Calculated properties

wurtzite GaN (P63mc), Mn on Ga's site next to O on N's site, charge +1, spin 2, about Cs symmetry, nucleus: Ga with 4 N at 1.94 to 1.95 Å, 3.11 Å from the atom with the most spin, mean of 2 alike
functional: DD-PBE0 on HSE06 geometries
remark: the isotropic part lacks core polarization
isotropic hf interaction constant a of ⁶⁹Ga: 14.4 MHz
⁶⁹Ga anisotropic hyperfine parameter b (A∥ = a + 2b): 1.08 MHz

β-Ga$_{2}$O$_{3}$, indium–lithium complex (In$_{\mathrm{Ga}}$–Li$_{\mathrm{Ga}}$), charge -1, spin 1/2, on the Ga site with 4 O at a mean 1.84 Å and the Ga site with 6 O at a mean 2.00 Å, about C1 symmetry, nucleus: Ga with 6 O at 1.92 to 2.07 Å, 1.98 Å from the atom with the most spin
functional: PBEsol on HSE06 geometries
remark: the isotropic part lacks core polarization
isotropic hf interaction constant a of ⁶⁹Ga: -68.3 MHz
⁶⁹Ga anisotropic hyperfine parameter b (A∥ = a + 2b): -0.74 MHz